DFT results

Crystal	Symmetry	Case	Functional	Lattice constant a [Å]	Lattice constant b [Å]	Lattice constant c [Å]	Mean distance from the doped site to its 4 nearest neighbours [Å]	Change in volume per atom [%]
MgLaNO	Pmc21	Au substituting for Mg, 1 in 8	r2SCAN	4.042	6.229	5.291	2.609	1.546